First-principles data

Ca4SnTe5 [I4/mmm]
functional: PET-OMat-S (machine-learned potential)
volume per atom: 32.9 Å³ per atom

tetragonal Hf5MoRu4 [P4/mmm, #123]
functional: PET-OMat-S (machine-learned potential)
volume per atom: 17.3 Å³ per atom

tetragonal Au4In [I4/m, #87]
functional: GGA-PBEsol
volume per atom: 17.7 Å³ per atom

monoclinic Pd5PtSn8 [P2/m, #10]
functional: GGA-PBEsol
volume per atom: 20.8 Å³ per atom

rhombohedral Hg4ZnSe2Te3 [R3m, #160]
functional: r²SCAN
volume per atom: 31.7 Å³ per atom

tetragonal PdAgSn4 [P4/mmm, #123]
functional: GGA-PBEsol
volume per atom: 23.5 Å³ per atom

rhombohedral SbP3 [R3, #146]
functional: r²SCAN
volume per atom: 23.1 Å³ per atom

rhombohedral Ge2AlTaO6 [R3, #146]
functional: r2SCAN+rVV10
volume per atom: 13.8 Å³ per atom

monoclinic CdHg2Zn2S5 [Cm, #8]
functional: HSE
volume per atom: 23.3 Å³ per atom

Na2ScSbSe4 [P2/m]
functional: r²SCAN
volume per atom: 24.5 Å³ per atom

orthorhombic ZrSeS [Imma, #74]
functional: PET-OMAD-S (machine-learned potential)
volume per atom: 23.7 Å³ per atom

orthorhombic Sr6TiMnSn2O14 [Amm2, #38]
functional: PET-OMat-S (machine-learned potential)
volume per atom: 13.9 Å³ per atom

tetragonal Ta4CoSi [I422, #97]
functional: r²SCAN
volume per atom: 15.7 Å³ per atom

triclinic Bi6Sb3AsSe4 [P1, #1]
functional: PET-MAD-S 1.6 (machine-learned potential)
volume per atom: 31.8 Å³ per atom

monoclinic AgAu4In [C2, #5]
functional: GGA-PBEsol
volume per atom: 17.5 Å³ per atom

cubic Ti4Ni3Ag5Al4 [P-43m, #215]
functional: GGA-PBEsol
volume per atom: 14.7 Å³ per atom